Computed values

According to WC, BeMgZn2Te4 (P-42m) (remark: doubtful: it includes the strain energy of another functional's geometry) has a formation energy referenced to the P-43m phases of BeZn3Te4 and BeMg3Te4 of 14.32 meV atom⁻¹.